| Compound | Case | Theory | Remark | Quadrupole coupling C_Q of ¹⁷O [MHz] | Field-gradient asymmetry η |
|---|---|---|---|---|---|
| non-crystalline InGaZnO4 | O atom (bonded to 2 In and 2 Zn; 2.78 Å from the defect) at an O vacancy holding one H (charge -1; as H on metal; the missing O was bonded to 1 In and 2 Ga; nearest metals Ga at 1.5 Å, Zn at 1.6 Å, Zn at 2.3 Å, Ga at 2.5 Å and Ga at 3.0 Å) | DFT (r2SCAN) | such values missed their lab check; a learned potential made the glass; metals trap two of the electrons, and in HSE06 such forms are almost never as stable as charge +1 | 2.26 | 0.59 |